When a sulfur interstitial defect in rhodium in Fm-3m (most stable position, S coordination: 6 Rh) is calculated with DFT (r2SCAN), the ħω_min of the three S normal modes (frozen host) is 57 meV, the S LVM energy (middle of 3 modes, fixed host) is 57 meV and the vibrational quantum hν of S in a rigid host (stiffest of three modes) is 57 meV.